Simulation summary

Crystal	Symmetry	Functional	Formation energy from the elements [eV atom⁻¹]
Ti4S7Se	R3m	PET-OMAD-S (machine-learned potential)	-1.32